Hf2NbN2 (space group R3m, #160), cell parameters taken from Hf2ZrN2 by PBE → mean nearest-neighbour distance 2.281 Å, mean distance between the niobium site and the 3 closest atoms 2.258 Å
Pb2SSe, sheet by PBE → CBM depth below vacuum 2.87 eV
In3Al4P3As4 (space group R3m, #160) by GFN1-xTB (tight binding) → volume per atom 23.5 Å^3/atom
Ge5Si3 (space group P3m1), -1% uniaxial strain along [11-20] by GFN1-xTB (tight binding) → volume per atom 23.3 Å^3/atom